Computed values

Within r²SCAN ΔSCF on r²SCAN+rVV10 geometries, a surface Rh atom (bonded to 9 Rh, and to N of the adsorbate; 0.1 Å above the adsorbate-free surface's top heavy atom; one of 4 alike) beside reacted Sn(NMe2)4 (split into C6H18N3Sn (on Rh) and C2H6N (on Rh)) on bare Rh(111) (coverage 1.01 per nm²) (remark: its lab check passed, but had no case like this; other products may be lower) is found to have a binding energy of the Rh 3d5/2 photoemission line (zero at the Fermi level, calibrated using one measured line) of 307.09 eV, a Rh 3d5/2 relative binding energy (substrate line set to zero) of -0.13 eV, an initial-state contribution to the Rh 3d5/2 core-level shift relative to the substrate peak of -0.27 eV and a relaxation contribution to the Rh 3d5/2 chemical shift with respect to the substrate peak of 0.14 eV.